PBEsol ΔSCF on HSE06 geometries predicts that a Si atom (bonded to 3 O at 1.61 to 1.66 Å and 1 Si at 2.41 Å; 1.3 Å from the defect's centre; 3.6 Å into the amorphous SiO2 from the interface at the Si face (0001) of 4H-SiC) at an O vacancy (charge +2; 2.7 Å into the amorphous SiO2 from the interface at the Si face (0001) of 4H-SiC) in a stack of SiO2/4H-SiC structure with polar interfaces (remark: atoms' shifts narrowly missed their lab check; one small model of the interface; the frozen core made Si's shifts 12% too large in test molecules) has a core-hole screening contribution to the Si 2p shift with respect to the same atom in the absence of the defect of -0.48 eV. PBEsol ΔSCF on HSE06 geometries predicts that a Si atom (bonded to 2 Si at 2.35 Å and 1 Ge at 2.55 Å; 2.0 Å from the defect's centre; 7.9 Å into the Si0.75Ge0.25 from the interface) at a Si vacancy (charge 0; 8.9 Å into the Si0.75Ge0.25 from the interface) in a stack of SiO2 on Si0.75Ge0.25(001) biaxially strained to the Si lattice constant (remark: atoms' shifts narrowly missed their lab check; one small model of the interface; the alloy is an ordered stand-in; the frozen core made Si's shifts 12% too large in test molecules) has a core-hole screening term in the silicon 2p photoemission shift from the mean line inside the Si0.75Ge0.25 before the defect is introduced of -0.44 eV.